First-principles data

Within r2SCAN + spin-orbit coupling, electron carriers in rhombohedral Ba3(BO3)2 (space group R-3c) is found to have a Seebeck coefficient at 900 K (doping 1e+18 per cm³) of -728 μV/K, a Seebeck coefficient at 900 K (doping 1e+19 per cm³) of -531 μV/K, a Seebeck coefficient at 900 K (doping 1e+20 per cm³) of -340 μV/K and a Seebeck coefficient at 900 K (doping 1e+21 per cm³) of -171 μV/K.

Electron carriers in tetragonal BaAg2O4 (space group I41/a) was studied in r2SCAN + spin-orbit coupling (remark: The undoped crystal's own electrons and holes change the coefficient by 10 μV/K or more up to 10¹⁹ per cm³ at 900 K, and the second set's often at heavier doping and lower temperature too. Those values hang on the gap, and on giving electrons and holes the same relaxation time. r2SCAN usually makes a gap too narrow. HSE06 gives these bands a gap of 2.45 eV; The electrons are so heavy that they may hop rather than move in bands, which the calculation assumes), where its Seebeck coefficient at 900 K (doping 1e+18 per cm³) equals -200 μV/K, its Seebeck coefficient at 900 K (doping 1e+19 per cm³) equals -648 μV/K, its Seebeck coefficient at 900 K (doping 1e+20 per cm³) equals -478 μV/K and its Seebeck coefficient at 900 K (doping 1e+21 per cm³) equals -280 μV/K.

Within HSE06 + spin-orbit coupling, electrons in SrTi4(PO4)6 (space group R-3) (remark: The electrons are so heavy that they may hop rather than move in bands, which the calculation assumes) is found to have a Seebeck coefficient at 900 K (doping 1e+18 per cm³) of -884 μV/K, a Seebeck coefficient at 900 K (doping 1e+19 per cm³) of -686 μV/K, a Seebeck coefficient at 900 K (doping 1e+20 per cm³) of -488 μV/K and a Seebeck coefficient at 900 K (doping 1e+21 per cm³) of -289 μV/K.

Holes in monoclinic ordered Hf0.5Zr0.5Se0.5S2.5 (space group Pm) was studied in HSE06 + spin-orbit coupling, where its Seebeck coefficient at 900 K (doping 1e+18 per cm³) equals 707 μV/K, its Seebeck coefficient at 900 K (doping 1e+19 per cm³) equals 509 μV/K, its Seebeck coefficient at 900 K (doping 1e+20 per cm³) equals 312 μV/K and its Seebeck coefficient at 900 K (doping 1e+21 per cm³) equals 127 μV/K.

Within HSE06 + spin-orbit coupling, electron carriers in tetragonal ordered Ba0.5Sr0.5Te2 (space group P4/nbm) is found to have a Seebeck coefficient at 900 K (doping 1e+18 per cm³) of -567 μV/K, a Seebeck coefficient at 900 K (doping 1e+19 per cm³) of -552 μV/K, a Seebeck coefficient at 900 K (doping 1e+20 per cm³) of -359 μV/K and a Seebeck coefficient at 900 K (doping 1e+21 per cm³) of -176 μV/K.

Within r2SCAN + spin-orbit coupling, holes in triclinic SrY2Si3O10 (space group P-1) (remark: The holes are so heavy that they may hop rather than move in bands, which the calculation assumes) is found to have a Seebeck coefficient at 900 K (doping 1e+18 per cm³) of 821 μV/K, a Seebeck coefficient at 900 K (doping 1e+19 per cm³) of 623 μV/K, a Seebeck coefficient at 900 K (doping 1e+20 per cm³) of 424 μV/K and a Seebeck coefficient at 900 K (doping 1e+21 per cm³) of 228 μV/K.

Within r2SCAN + spin-orbit coupling, holes in tetragonal Ba4Bi2O (space group I4/mmm) (remark: The undoped crystal's own electrons and holes change the coefficient by 10 μV/K or more up to 10¹⁸ per cm³ at 600 K and up to 10¹⁹ at 900 K, and the second set's often at heavier doping and lower temperature too. Those values hang on the gap, and on giving electrons and holes the same relaxation time. r2SCAN usually makes a gap too narrow. HSE06 gives these bands a gap of 0.48 eV) is found to have a Seebeck coefficient at 900 K (doping 1e+18 per cm³) of 60 μV/K, a Seebeck coefficient at 900 K (doping 1e+19 per cm³) of 254 μV/K, a Seebeck coefficient at 900 K (doping 1e+20 per cm³) of 146 μV/K and a Seebeck coefficient at 900 K (doping 1e+21 per cm³) of 64 μV/K.

Electron carriers in tetragonal Sr2ZnMoO6 was studied in r2SCAN + spin-orbit coupling, where its Seebeck coefficient at 900 K (doping 1e+18 per cm³) equals -815 μV/K, its Seebeck coefficient at 900 K (doping 1e+19 per cm³) equals -617 μV/K, its Seebeck coefficient at 900 K (doping 1e+20 per cm³) equals -419 μV/K and its Seebeck coefficient at 900 K (doping 1e+21 per cm³) equals -226 μV/K.

Electrons in AgC5O3NH4S (space group C2) was studied in r2SCAN + spin-orbit coupling, where its Seebeck coefficient at 900 K (doping 1e+18 per cm³) equals -798 μV/K, its Seebeck coefficient at 900 K (doping 1e+19 per cm³) equals -599 μV/K, its Seebeck coefficient at 900 K (doping 1e+20 per cm³) equals -400 μV/K and its Seebeck coefficient at 900 K (doping 1e+21 per cm³) equals -199 μV/K.

Holes in Li2Nb4O11 (space group C2/m) was studied in r2SCAN + spin-orbit coupling (remark: The holes are so heavy that they may hop rather than move in bands, which the calculation assumes), where its Seebeck coefficient at 900 K (doping 1e+18 per cm³) equals 808 μV/K, its Seebeck coefficient at 900 K (doping 1e+19 per cm³) equals 609 μV/K, its Seebeck coefficient at 900 K (doping 1e+20 per cm³) equals 411 μV/K and its Seebeck coefficient at 900 K (doping 1e+21 per cm³) equals 213 μV/K.

Electron carriers in monoclinic AgGeSiP3 (space group Cm) was studied in HSE06 + spin-orbit coupling, where its Seebeck coefficient at 900 K (doping 1e+18 per cm³) equals -102 μV/K, its Seebeck coefficient at 900 K (doping 1e+19 per cm³) equals -188 μV/K, its Seebeck coefficient at 900 K (doping 1e+20 per cm³) equals -258 μV/K and its Seebeck coefficient at 900 K (doping 1e+21 per cm³) equals -120 μV/K.

Within HSE06 + spin-orbit coupling, electron carriers in triclinic HgTeO3 (space group P-1) is found to have a Seebeck coefficient at 900 K (doping 1e+18 per cm³) of -708 μV/K, a Seebeck coefficient at 900 K (doping 1e+19 per cm³) of -510 μV/K, a Seebeck coefficient at 900 K (doping 1e+20 per cm³) of -314 μV/K and a Seebeck coefficient at 900 K (doping 1e+21 per cm³) of -128 μV/K.